Calculated properties

formula & space group & functional & result \\
\hline
orthorhombic perovskite CaTlCl3 & Pnma & r2SCAN+rVV10 & net magnetization 0.00 μB per atom \\
GeOF2 & P3_121 & HSE06 & calculated band-gap energy 6.34 eV \\